We ran LDA on In₄NP₂Sb (P3m1) (P3m1 chemical order, 30% hetero-pairs) and found that its density of states within about 0.4 eV of the Fermi level is 0.128 states/eV per atom.

We ran MS0 on Mn2Hg5Ga (Pbam) (remark: not the ground state; doubtful: the cells may differ in a second way, such as a distortion that only some of them made, so their differences needn't come from the stated change) and found that its density of states within about 0.4 eV of the Fermi level is 0.457 states/eV per atom and its largest spin moment on one atom is 3.903 μB.

When LaCe₂Sn₃Bi₆ (C2/m) (+3% strain applied along the [010] axis) is calculated with HISS, the density of states within about 0.4 eV of the Fermi level is 0.702 states/eV per atom.

We ran rev-vdW-DF2 on ordered ZrPtSe₂.₅Te₁.₅ (Pm) and found that its density of states within about 0.4 eV of the Fermi level is 0.282 states/eV per atom.

When Nb₂MoAl₁₂ (Cm) is calculated with PBEsol, the density of states within about 0.4 eV of the Fermi level is 0.459 states/eV per atom.

We ran OFR2 on ZrNbW₄Cr₂N₄ (I4mm) (+1.2% strain applied along the [001] axis) and found that its density of states within about 0.4 eV of the Fermi level is 0.368 states/eV per atom.

When ordered Hf₀.₅Ti₀.₅TaO₄ (P2/m) is calculated with r2SCAN, the density of states within about 0.4 eV of the Fermi level is 0.289 states/eV per atom, the spin polarisation near the Fermi level is 69.93 % and the largest spin moment on one atom is 0.928 μB.

When UGe₃ (Pm-3m) is calculated with TM, the density of states within about 0.4 eV of the Fermi level is 1.009 states/eV per atom.

When Pd₈HgGe₂ (C2/m) is calculated with HSE06, the density of states within about 0.4 eV of the Fermi level is 0.286 states/eV per atom.

We ran r2SCAN on Fe₆C₃N₂ (R-3m) (at a pressure of 6 GPa) and found that its density of states within about 0.4 eV of the Fermi level is 0.751 states/eV per atom.

We ran r2SCAN on SnPbSi₄CGe₅ (R3) (+1.6% isotropic strain within the (0001) plane) and found that its density of states within about 0.4 eV of the Fermi level is 0.122 states/eV per atom, its energy relative to the unstrained cell is 5.305 meV/atom and its mean in-plane stress, positive in tension is 2.584 GPa.

We ran SOGGA on MgNi₂Ga (P4₂/mmc) and found that its density of states within about 0.4 eV of the Fermi level is 0.532 states/eV per atom.